{"compound": "Si: silicon with 1 B added and 2 Si removed, structure 834f14", "method": "r2SCAN meta-GGA", "relative energy (starting structure = 0) [eV]": -3.32}